When a neutral Si-site vacancy (site 2 of 3) in zirconium platinum nickel silicide (Zr₂Pt₃NiSi₄) [P4̄m2] (40-site supercell) is calculated with r²SCAN, the electronic density of states near the Fermi level (within about 0.4 eV) is 0.444 states/eV per atom.

When Hg substituting for Zn (next to 8 Pt and 4 Zn) in Pt5Zn3 [Cmmm] (16.7% Hg) is calculated with OFR2, the electronic density of states near the Fermi level (within about 0.4 eV) is 0.546 states/eV per atom.

We ran DFT-LDA on rutile-type IrO₂ and found that its electronic density of states near the Fermi level (within about 0.4 eV) is 0.477 states/eV per atom.

When molybdenum manganese silicide (MoMn₂Si) [C2/m] is calculated with HSE, the electronic density of states near the Fermi level (within about 0.4 eV) is 0.161 states/eV per atom, the G_Hill is 169.6 GPa, the polycrystalline Young's modulus (Hill) is 424.4 GPa, the C11 is 486.3 GPa, the C12 is 203.1 GPa and the C13 is 160.8 GPa.

We ran HSE on a neutral C-site vacancy (site 2 of 4) in hafnium zirconium carbide (Hf₂Zr₅C₇) [R3̄m] (42-site supercell) and found that its electronic density of states near the Fermi level (within about 0.4 eV) is 0.111 states/eV per atom.

We ran r²SCAN on Sn at the Bi position in intermetallic YAuBi₂ [P4/mmm] (sublattice concentration 1/16) and found that its electronic density of states near the Fermi level (within about 0.4 eV) is 0.450 states/eV per atom.

When Pd at the Pt position (next to 1 Au and 11 Pt) in intermetallic Pt₈Au [I4/mmm] (sublattice concentration 1/24) is calculated with DFT-LDA, the electronic density of states near the Fermi level (within about 0.4 eV) is 1.509 states/eV per atom.

We ran GGA-PBEsol on Hf substituting for Ti (next to 3 Al, 12 Mn and 1 Ti) in Ti3Mn8Al [P3m1] (1 in 9) and found that its electronic density of states near the Fermi level (within about 0.4 eV) is 1.137 states/eV per atom.

We ran r²SCAN on intermetallic ZrCu₄Al₈ [C2/m] and found that its electronic density of states near the Fermi level (within about 0.4 eV) is 0.306 states/eV per atom.

When Pb at the Nb position in A15 Nb₃Ir (sublattice concentration 1/24) is calculated with r2SCAN+SOC, the electronic density of states near the Fermi level (within about 0.4 eV) is 0.657 states/eV per atom.

When Ti at the vanadium position (site 1 of 2) in intermetallic V₃Mo₅ [P4/mmm] (sublattice concentration 1/12) is calculated with GGA-PBEsol, the electronic density of states near the Fermi level (within about 0.4 eV) is 0.642 states/eV per atom.

We ran GGA-PBEsol on Cd at the Zn position in strontium iridium zinc oxide (SrIrZnO₅) [C2/c] (sublattice concentration 1/4) and found that its electronic density of states near the Fermi level (within about 0.4 eV) is 0.611 states/eV per atom, its spin polarization near EF is -3.78 %, its net μ_spin per cell is 5.381 μB and its largest atomic spin magnetic moment is 0.575 μB.

When Na at the Ca position in C15 CaPd₂ (12.5% Na doping) is calculated with r²SCAN, the electronic density of states near the Fermi level (within about 0.4 eV) is 0.437 states/eV per atom.

When BaIr2Sn2 [Cmme] is calculated with HSE, the electronic density of states near the Fermi level (within about 0.4 eV) is 0.449 states/eV per atom.

When Ir at the Co position in L21 FeCo₂Ga (sublattice concentration 1/16) is calculated with r²SCAN, the electronic density of states near the Fermi level (within about 0.4 eV) is 0.439 states/eV per atom, the spin polarization near EF is -15.16 %, the net μ_spin per cell is 41.21 μB and the largest atomic spin magnetic moment is 2.993 μB.

We ran HSE on Ge at the In position in scandium indium hafnium nitride (ScIn₂Hf₄N₇) [C2/m] (sublattice concentration 1/4) and found that its electronic density of states near the Fermi level (within about 0.4 eV) is 0.130 states/eV per atom.